Computed values

crystal; system; functional; remark; result
HfI4 adsorbed on fluorinated monoclinic HfO2(-111), with 18.3 F per nm²; coverage 0.76 per nm², intact; rev-vdW-DF2//r²SCAN+rVV10; "not checked against measurements; the surface is metastable, as it has a lower form; at best metastable, as a reacted form is lower in r2SCAN+rVV10; a bond of the surface opens"; E_ads (negative for stable adsorption) -0.56 eV
SiMe3(NMe2) adsorbed on bare Si(100), with buckled dimers (p(2×2)); molecular adsorption, coverage 0.85 nm⁻²; RPA@PBEsol//r²SCAN+rVV10; not checked against measurements; E_ads (negative for stable adsorption) -1.49 eV
AlCl3 adsorbed on bare tetragonal SrTiO3(001), SrO-ended; coverage 0.83 per nm², intact; HSE06-D3//r²SCAN+rVV10; "not checked against measurements; the real surface's reconstruction is left out; counts from the monomer, though the vapour can be largely dimers"; E_ads (negative for stable adsorption) -4.82 eV
Al(CH3O)Cl2 adspecies on the Al termination of Al3Ta(110); -; rev-vdW-DF2; this method missed its lab check; "adsorption energy (negative values indicate binding) -2.83 eV; formation energy relative to Al(s), CH4(g), H2O(g), HCl(g) and H2(g) -4.46 eV"
3-hexyne adsorbed on amorphous SiO2 with 4.1 F per nm²; molecular adsorption, coverage 0.69 nm⁻²; rev-vdW-DF2//r²SCAN+rVV10; "not checked against measurements; one small patch, and a learned potential made the glass; the surface is metastable, as it has a lower form"; E_ads (negative for stable adsorption) -0.53 eV
atomic F adsorbed on fluorinated β-Ga2O3(010), with 2.9 terminal F and 8.7 bridging F per nm²; coverage of 0.73 × 10¹⁴ cm⁻²; r²SCAN+rVV10; "not checked against measurements; the surface is metastable, as it has a lower form; a bond of the surface opens"; "E_ads (negative for stable adsorption) -1.66 eV; E_ads (vs. ½ F2) -0.80 eV"
atomic O adsorbed on hydroxylated hexagonal La2O3(0001), with 10.0 OH per nm²; coverage of 0.83 × 10¹⁴ cm⁻²; ωB97M-V//r²SCAN+rVV10; "not checked against measurements; one of several forms of this termination; the surface is metastable, as it has a lower form; a bond of the surface opens"; "E_ads (negative for stable adsorption) -0.82 eV; E_ads (vs. ½ O2) 1.86 eV"
HfCp(NMe2)3 adsorbed on bare Si0.5Ge0.5(100), with buckled dimers (p(2×2)); molecular adsorption, coverage 0.82 nm⁻²; ωB97M-V//r²SCAN+rVV10; "the same calculation in r2SCAN+rVV10 missed its lab check; partly dissociated, with a bond stretched by over 18%; one random arrangement of the alloy; at best metastable, as a reacted form is lower in r2SCAN+rVV10"; E_ads (negative for stable adsorption) -2.55 eV
adsorption structure of Mo(CO)6 on bare, non-hydroxylated m-ZrO2(-111); molecular adsorption, coverage 0.75 nm⁻²; RPA+rSE@PBEsol//r²SCAN+rVV10; not checked against measurements; E_ads (negative for stable adsorption) -1.24 eV
BCl3 adsorbed on fluorinated wurtzite ZnO(10-10), with 11.9 F per nm²; coverage 0.75 per nm², intact; HSE06-D3//r²SCAN+rVV10; "not checked against measurements; the surface is metastable, as it has a lower form; at best metastable, as a reacted form is lower in r2SCAN+rVV10; a bond of the surface opens"; E_ads (negative for stable adsorption) -1.05 eV
N2H4 adsorbed on Rh(111) precovered with 3.0 CH2CHCH2 per nm²; 1.01 nm² cell; r²SCAN+rVV10//rev-vdW-DF2; "the same calculation in rev-vdW-DF2 missed its lab check on clean surfaces; the slab's lower magnetic state isn't used"; "adsorption energy (negative values indicate binding) -1.21 eV; change in adsorbate binding energy from the clean surface (positive = weakened, negative = strengthened) 0.55 eV"
SiMe3Cl adsorbed on amorphous Al2O3 with 7.2 OH per nm²; molecular adsorption, coverage 0.90 nm⁻²; r²SCAN+rVV10; "not checked against measurements; one small patch, and a learned potential made the glass; the surface is metastable, as it has a lower form; at best metastable, as a reacted form is lower in r2SCAN+rVV10"; E_ads (negative for stable adsorption) -0.71 eV
N2H4 adsorbed on a β-Si3N4(0001) surface terminated with 6.0 OH nm⁻² and 6.0 NH nm⁻²; molecular adsorption, coverage 0.67 nm⁻²; r²SCAN+rVV10; "not checked against measurements; the surface is metastable, as it has a lower form"; E_ads (negative for stable adsorption) -0.90 eV
Al(N(CH3)2)Cl2 adsorbed on Al-terminated θ-CuAl2(001); -; r²SCAN+rVV10//rev-vdW-DF2; the same calculation in rev-vdW-DF2 missed its lab check; "adsorption energy (negative values indicate binding) -2.46 eV; formation energy relative to Al(s), CH4(g), NH3(g), HCl(g) and H2(g) -2.84 eV"
Mo((CH3)3CN)2(N(CH3)2)2 adsorbed on Mo(110) precovered with 3.4 N(CH3)2 per nm²; in-plane cell area 1.75 nm²; optB88-vdW//rev-vdW-DF2; the same calculation in rev-vdW-DF2 missed its lab check on clean surfaces; adsorption energy (negative values indicate binding) -0.91 eV
hydroxylated anatase TiO2(001) (4.7 terminal OH per nm²) with adsorbed NO; molecular adsorption, coverage 0.78 nm⁻²; HSE06-D3//r²SCAN+rVV10; "not checked against measurements; the real surface's reconstruction is left out"; E_ads (negative for stable adsorption) -0.20 eV
Hacac adsorbed on Ir(111); Hacac: acetylacetone (enol); rev-vdW-DF2; this method missed its lab check; "adsorption energy (negative values indicate binding) -1.50 eV; E_f [CH4(g)/H2O(g)/H2(g) reference] 3.80 eV"
CO2 adsorbed on Si-terminated NiSi2(111); -; rev-vdW-DF2; this method missed its lab check; "adsorption energy (negative values indicate binding) -0.27 eV; E_f [H2O(g)/CH4(g)/H2(g) reference] 1.71 eV"
Al(C2H5)2Cl adspecies on the Al termination of RuAl(100); -; optB88-vdW//rev-vdW-DF2; the same calculation in rev-vdW-DF2 missed its lab check; "adsorption energy (negative values indicate binding) -1.99 eV; reaction energy to form it from solid aluminum and gaseous CH4, HCl and H2 -0.49 eV"
Hdmap adsorbed on Ni/Si-terminated NiSi(010) (axes b < a < c); Hdmap: 1-dimethylamino-2-propanol; RPBE//rev-vdW-DF2; the same calculation in rev-vdW-DF2 missed its lab check; "adsorption energy (negative values indicate binding) 0.10 eV; E_form using CH4, H2O, NH3 and H2 gases as references 5.73 eV"
SiMe4 adsorbed on 4H-SiC(0001), with one OH on each top Si atom; molecular adsorption, coverage 1.02 nm⁻²; RPBE-D3//r²SCAN+rVV10; "not checked against measurements; an idealized termination"; E_ads (negative for stable adsorption) -0.37 eV
TaBr4* on the N-terminated ε-TaN(10-11) surface; -; RPBE//rev-vdW-DF2; "the same calculation in rev-vdW-DF2 missed its lab check; some starts fell apart, so it may be short-lived"; "adsorption energy (negative values indicate binding) -3.45 eV; ΔE_f (vs. Ta(s), HBr(g), H2(g)) -5.90 eV"
Ru(chd)(CO)3 adsorbed on Ru(10-15); chd: 1,3-cyclohexadiene; optB88-vdW//rev-vdW-DF2; "the same calculation in rev-vdW-DF2 missed its lab check; some starts fell apart, so it may be short-lived"; "adsorption energy (negative values indicate binding) -3.80 eV; reaction energy to form it from solid ruthenium and gaseous CH4, H2O and H2 7.89 eV"
SiMe3(NMe2) adsorbed on GaN(0001), with OH on three in four of the top Ga atoms and H2O on the rest; molecular adsorption, coverage 0.95 nm⁻²; HSE06-D3//r²SCAN+rVV10; "not checked against measurements; the slab has an unscreened polarization field; the surface is metastable, as it has a lower form; at best metastable, as a reacted form is lower in r2SCAN+rVV10"; E_ads (negative for stable adsorption) -0.67 eV